## Cd6SeTe5 (space group P1, No. 1)
TPSSh results
computed widest gap near the Fermi level: 1.294 eV
computed gap between filled and empty levels: 1.294 eV

## RbAlS2 (space group Ama2, No. 40)
N12 results
remark: doubtful: it includes the strain energy of another functional's geometry
formation energy: -1.20 eV/atom

## Cr3N2 (space group C2/m)
DFT (r2SCAN) results
lattice constant a: 13.44 Å
lattice constant b: 2.704 Å
lattice constant c: 7.480 Å

## Ag2Zn3Ga2(001) slab (space group C2/m, No. 12), 13.0 Å thick
DFT (PBEsol) results
surface energy: 0.75 J/m2

## germanium(II) oxide (space group Imm2, No. 44), nanosheet, 1L nanosheet
HSE06+BSE results
binding energy of the lowest direct exciton: 1.526 eV
energy of the lowest bright exciton: 2.642 eV

## Sr3In4Ga2 (space group C2/m)
MACE-MPA-0 (machine-learned potential) results
formation energy: -0.43 eV/atom

## RbGeO6I (space group P312), neutral Ar interstitial, 27-atom cell
PBEsol+D3(BJ) results
computed widest gap near the Fermi level: 2.879 eV
computed gap between filled and empty levels: 2.879 eV

## PbCd2ZnSe4(010) slab (space group Cm, No. 8), 10.6 Å thick
N12 results
electron affinity: 3.70 eV

## K3RbNa2Ir2Br12 (space group Cm, No. 8)
DFT (PBEsol) results
formation energy: -1.26 eV/atom

## Sc2Ga8Al (space group P4/mmm, No. 123), neutral Al-site vacancy, supercell of 44 atoms
DFT (PBEsol) results
density of states within about 0.4 eV of the Fermi level: 0.352 states/eV per atom

## Sr7Ca3(100) slab (space group P-1, No. 2), 11.1 Å thick
DFT (PBEsol) results
surface energy: 0.47 J/m2

## Mn2Ta2O7(110) slab (space group C2/m, No. 12), 10.5 Å thick
hybrid DFT (HSE06) results
remark: not the ground state
computed band gap: 4.15 eV

## CsRbTe3 (space group Cmc21, No. 36)
DFT-LDA results
hole mass (harmonic mean over directions): 1.136 m_e

## Cd3Zn2SeTe4 (space group R3m, No. 160)
DFT (PBEsol) results
remark: without LO-TO splitting
highest zone-center phonon: 193 cm-1

## Y4Cu2ZnGa (space group R-3m, No. 166), neutral Y-site vacancy (next to 4 Cu, 3 Ga and 1 Zn), supercell of 32 atoms
DFT (r2SCAN) results
mean outward shift of the defect site's first shell of neighbours: 0.119 Å
largest shift of a host atom: 0.230 Å

## TiGe3O8 (space group P2/m, No. 10), neutral Ge-site vacancy (site 1 of 2), 48-atom supercell, referenced to the pure elements
SCAN results
remark: doubtful: it includes the strain energy of another functional's geometry
formation energy: 11.77 eV

## La2Ni2SbP (space group P-6m2, No. 187), neutral P-site vacancy, 24-atom supercell, referenced to the pure elements
WC results
remark: doubtful: it includes the strain energy of another functional's geometry
formation energy: 4.25 eV

## Cd8Se3Te5 (space group P3m1, No. 156), I atom occupying a Te lattice site (site 1 of 5), I doping level: 6.67%
DFT (r2SCAN) results
lattice constant a: 4.554 Å
lattice constant c: 29.59 Å
mean distance from the doped site to its 4 nearest neighbours: 3.075 Å
change in volume per atom: 1.193 %

## Zr6CN2 (space group P-31m, No. 162)
DFT (PBEsol) results
formation energy: -1.11 eV/atom

## CaAu2Zn2Ga2 (space group R-3m, No. 166), Ag atom occupying an Au lattice site, Ag doping level: 25%
optB88-vdW results
density of states within about 0.4 eV of the Fermi level: 0.374 states/eV per atom

## Ti2CuAl3 (space group R-3m, No. 166), neutral Cu-site vacancy, supercell of 48 atoms
DFT (r2SCAN) results
mean outward shift of the defect site's first shell of neighbours: -0.086 Å
largest shift of a host atom: 0.109 Å

## CuAl2Se3I(010) slab (space group Cm, No. 8), 3.9 Å thick
DFT (r2SCAN) results
ionization potential: 5.56 eV

## L12 CrCo3 (space group Pm-3m, No. 221)
MACE-MPA-0 (machine-learned potential) results
bulk modulus: 198 GPa

## Hf5GaSb3 (space group P63/mcm, No. 193), Ge atom occupying a Ga lattice site, 1 of 4 replaced
hybrid DFT (HSE06) results
substitution energy: -0.25 eV